Ti2ZnMnO6 (space group R3, no. 146), neutral Zn vacancy (V_Zn), supercell size: 40 atoms, reference: pure elements
functional: DFT-r2SCAN
ΔE_f: 2.57 eV

V2In (space group I4/mmm), (110) surface, 6.7 Å film
functional: DFT (LDA)
computed E_g: 0.00 eV

Ni2Rh2AsP (space group P4mm, no. 99), Pt dopant on a Rh site (Pt_Rh) (next to 1 P), on 1 of 8 sublattice sites
functional: TM
ΔE_sub: 0.87 eV

TiTe (space group P4/nmm, no. 129), two-dimensional (2D) nanosheet, thickness 1 layer
functional: r²SCAN+D3(BJ)
mean distance to the closest neighbouring atom: 2.819 Å
separation of the outermost nuclei along the surface normal: 4.120 Å
length of lattice vector a: 3.551 Å